PBEsol run on FeB (Pnma), +2% biaxial strain in the (010) plane (remark: doubtful) finished: strain energy E_s = 7.682 meV atom⁻¹
r²SCAN run on W3Mo5 (C2, monoclinic), biaxially strained by +1.2% in the (001) plane finished: computed energy band gap = 0.00 eV